DFT-r2SCAN gives Sr2RuRhGe2 (space group P-4m2) an energy of formation of -0.6 eV per atom.
DFT-r2SCAN predicts that intermetallic Fe5Co6Ir (space group Cmmm) has an energy of formation of -0.2 eV per atom.
r2SCAN+U gives Na4AlV3O8 (space group C2/m) an energy of formation of -2.5 eV per atom.
DFT-r2SCAN predicts that intermetallic CoAu5 (space group P4/mmm) has an energy of formation of 0.1 eV per atom.
DFT-r2SCAN predicts that Sc4Ga5Si2 (scandium gallium silicide) (space group P2/m) has an energy of formation of -0.6 eV per atom.
r2SCAN+U predicts that Mn6O7F5 (space group Cm) has an energy of formation of -2.3 eV per atom.
r2SCAN+rVV10 predicts that Cs2AgCuCl4 (cesium silver copper chloride) (space group Fddd) has an energy of formation of -1.5 eV per atom.
DFT-r2SCAN predicts that CaPtP2 (calcium platinum phosphide) (space group P2/m) has an energy of formation of -1.0 eV per atom.
DFT-r2SCAN predicts that LiSrGaN2 (lithium strontium gallium nitride) (space group C2/m) has an energy of formation of -0.8 eV per atom.
r2SCAN+rVV10 gives FrLi2As (space group Pmmn) an energy of formation of -0.7 eV per atom.
DFT-r2SCAN gives HfNi2B2 (hafnium nickel boride) (space group I4/mmm) an energy of formation of -0.7 eV per atom.
DFT-r2SCAN gives Rb2W2O3(O2)4·3H2O (space group P-1) an energy of formation of -1.4 eV per atom.
DFT-r2SCAN gives WFe3Ni12 (space group P4/mmm) an energy of formation of -0.1 eV per atom.
DFT-r2SCAN predicts that intermetallic YGa2Al (space group P4/mmm) has an energy of formation of -0.5 eV per atom.
r2SCAN+U predicts that Rb3CuCd2F9 (space group C2/m) has an energy of formation of -2.6 eV per atom.
DFT-r2SCAN gives Nb2GeSiSb2 (space group P-4m2) an energy of formation of -0.4 eV per atom.